compound	space group	case	method	remark	result
LaIrZn	P-6m2	(11-20) surface, 8.6 Å film	r2SCAN	-	mean NN distance 2.632 Å; film thickness (nucleus to nucleus) 7.107 Å; closest atom–atom distance 2.467 Å
Ga2Ni8Sb(001)	C2/m	10.9 Å film	r2SCAN	-	mean NN distance 2.429 Å; film thickness (nucleus to nucleus) 10.10 Å; closest atom–atom distance 2.403 Å
Au3GaSn	P21/m	(010) surface, 4.2 Å film	r2SCAN	-	mean NN distance 2.689 Å; film thickness (nucleus to nucleus) 3.195 Å; closest atom–atom distance 2.633 Å
SrPtZn	P-6m2	(11-20) surface, 6.5 Å film	r2SCAN	-	mean NN distance 2.694 Å; film thickness (nucleus to nucleus) 4.275 Å; closest atom–atom distance 2.416 Å
GaNiPdSc(110)	F-43m	4.3 Å film	r2SCAN	-	mean NN distance 2.499 Å; film thickness (nucleus to nucleus) 2.467 Å; closest atom–atom distance 2.447 Å
Fe3Pt2	-	(001) surface slab, about 9 Å thick ({100} on the underlying cubic axes), with Co for the outermost Fe	PBEsol	-	mean NN distance 2.603 Å; out-of-plane distance between the outermost atoms 7.368 Å; distance from a substituted site to the nearest host atom in the film 2.588 Å
Al2CaPtZn(100)	I4mm	10.3 Å film	r2SCAN	-	mean NN distance 2.605 Å; film thickness (nucleus to nucleus) 8.451 Å; closest atom–atom distance 2.421 Å
WMo2Se4Te2	Cm	sheet, 1 layer	r2SCAN+D3(BJ)	-	mean NN distance 2.569 Å; out-of-plane distance between the outermost atoms 3.556 Å; cell length a 3.384 Å; b-axis lattice constant 17.54 Å
MoTa7(100)	I4/mmm	9.2 Å film	r2SCAN	-	mean NN distance 2.731 Å; film thickness (nucleus to nucleus) 6.959 Å; closest atom–atom distance 2.700 Å
La2O5Re(100)	I4/m	8.9 Å film	PBEsol	-	mean NN distance 2.067 Å; film thickness (nucleus to nucleus) 7.514 Å; closest atom–atom distance 1.822 Å
ScTiSi	P4/nmm	(001) surface, 21.5 Å film	r2SCAN	-	mean NN distance 2.732 Å; film thickness (nucleus to nucleus) 19.27 Å; closest atom–atom distance 2.683 Å
Sc2HfIr3	P4/mmm	(110) surface, 4.4 Å film	r2SCAN	-	mean NN distance 2.678 Å; film thickness (nucleus to nucleus) 2.336 Å; closest atom–atom distance 2.654 Å
ordered Sr0.5Ca0.5Ga(010)	Amm2	6.2 Å film	PBEsol	-	mean NN distance 2.871 Å; film thickness (nucleus to nucleus) 4.324 Å; closest atom–atom distance 2.573 Å
Ba2Pt2Al	R-3m	(10-10) surface, 7.5 Å film	PBEsol	-	mean NN distance 2.704 Å; film thickness (nucleus to nucleus) 8.573 Å; closest atom–atom distance 2.437 Å
AuLaSi(11-20)	P-6m2	4.3 Å film	r2SCAN	-	mean NN distance 2.678 Å; film thickness (nucleus to nucleus) 2.143 Å; closest atom–atom distance 2.457 Å
corundum-type indium(III) oxide(11-20)	-	8.3 Å film	HSE06	-	mean NN distance 2.084 Å; film thickness (nucleus to nucleus) 7.619 Å; closest atom–atom distance 2.002 Å
EuGe3Pt(100)	I4mm	8.9 Å film	PBEsol	-	mean NN distance 2.593 Å; film thickness (nucleus to nucleus) 7.048 Å; closest atom–atom distance 2.398 Å
HoCrO4 (holmium chromate)	I4_1/amd	(100) face, 10.7 Å film	PBEsol	doubtful	mean NN distance 1.770 Å; film thickness (nucleus to nucleus) 9.651 Å; closest atom–atom distance 1.634 Å
Ag2Pd(001)	I4/mmm	17.8 Å film	r2SCAN	-	mean NN distance 2.806 Å; film thickness (nucleus to nucleus) 15.75 Å; closest atom–atom distance 2.794 Å
Mg4RhCu	I422	(100) surface, 12.6 Å film	r2SCAN	-	mean NN distance 2.641 Å; film thickness (nucleus to nucleus) 11.37 Å; closest atom–atom distance 2.608 Å
CuO2Sc	-	(11-20) surface slab, about 10 Å thick, with Y for the outermost Sc	PBEsol	-	mean NN distance 1.869 Å; out-of-plane distance between the outermost atoms 8.033 Å; distance from a substituted site to the nearest host atom in the film 2.129 Å
CuPt4Sn(100)	C2/m	6.6 Å film	r2SCAN	-	mean NN distance 2.636 Å; film thickness (nucleus to nucleus) 4.750 Å; closest atom–atom distance 2.593 Å
V3Rh2Pt	P4/mmm	(110) surface, 7.6 Å film	r2SCAN	-	mean NN distance 2.546 Å; film thickness (nucleus to nucleus) 5.708 Å; closest atom–atom distance 2.452 Å
ordered Ga0.5Al0.5P(001)	P2_1/m	19.3 Å film	HSE06	-	mean NN distance 2.317 Å; film thickness (nucleus to nucleus) 18.09 Å; closest atom–atom distance 2.207 Å